compound & case & theory & remark & result \\
\hline
BH$_{2}$* on F-precovered Mo(110), 10.7 F nm⁻² & supercell area of 1.12 nm² & rev-vdW-DF2 & this method missed its lab check on clean surfaces; the layer rearranges into a higher form than its reference, and a lower one may exist; the layer has a lower arrangement that the search missed & formation energy (reference species: BH$_{3}$(g), H$_{2}$(g)) -2.28 eV; shift in adsorption energy vs. the clean surface (positive if weaker) 0.19 eV \\
OBO on Rh(211) & - & optB88-vdW//rev-vdW-DF2 & the same calculation in rev-vdW-DF2 missed its lab check & formation energy w.r.t. H$_{2}$O(g) + BH$_{3}$(g) + H$_{2}$(g) -3.13 eV \\
an O vacancy holding one H in amorphous InGaZnO4 of low density (5.53 g/cm³) & mean over sites, Fermi level at the conduction band minimum, against ½O2 and ½H2 & HSE06 (relaxed in HSE06) & a learned potential made the glass; not checked against measurements; some of its traps are shallow in r2SCAN, and may ionise in a larger cell & formation energy of the defect in the -1 charge state 3.97 eV \\
O-site F dopant in amorphous InGaZnO (In/Ga/Zn = 2/1/3) & O position with first-shell Zn at 1.98, 2.02 Å and In at 2.07, 2.23 Å in the undefected host, E$_{F}$ at the CB minimum, (1/2)F$_{2}$ and (1/2)O$_{2}$ as energy references & DD-PBE0 & a learned potential made the glass; not checked against measurements; one site in one model; includes a lasting rearrangement of the glass & formation energy of the defect in the -1 charge state 1.56 eV \\